Simulation summary

| Formula | Case | Method | Remark | Result |
|---|---|---|---|---|
| near-interfacial V_O center in the SiO2 (amorphous)/β-Ga2O3(-201) stack | 2.9 Å into the β-Ga2O3 from interface 1, at a site bonded to 4 Ga | HSE06 | one site in one model | integrated spin density in charge state +1 1 μB; shortest Ga···Ga separation across the vacancy, charge state +1 3.29 Å; largest atomic Hirshfeld spin population, on Ga, charge state +1 0.39 μB |
| O at an interstitial site near the interface between (11-20)-oriented 4H-SiC and its SiO2 overlayer | 7.4 Å into the 4H-SiC from interface 2, bonded to 1 C + 2 Si at charge +2, bonded to 4 Si at charge -2 | HSE06 | one site in one model; its depth differs with its charge | integrated spin density in charge state -2 0.00 μB; nearest-neighbor distance of the O atom, to Si, charge state -2 1.763 Å; partial charge of the oxygen atom from intrinsic atomic orbitals, charge state -2 -0.90 e |
| extra Li atom at an interstitial site near the amorphous SiO2/amorphous InGaZnO4 interface | 0.7 Å into the amorphous SiO2 from interface 2, bonded to 3 O at charge +1 | HSE06 | one site in one model | integrated spin density in charge state +1 0.00 μB; nearest-neighbor distance of the Li atom, to O, charge state +1 1.851 Å; partial charge of the lithium atom from intrinsic atomic orbitals, charge state +1 0.83 e |
| an O vacancy near the interface of SiO2 on the polar faces of Al0.25Ga0.75N | 1.4 Å into the amorphous SiO2 from interface 1, the metal face, (0001), of Al0.25Ga0.75N against SiO2, at a site bonded to 1 Ga + 2 Si | HSE06 | one site in one model | integrated spin density in charge state -2 0.00 μB; shortest Si-Ga internuclear distance across the vacancy with the defect in charge state -2 2.53 Å |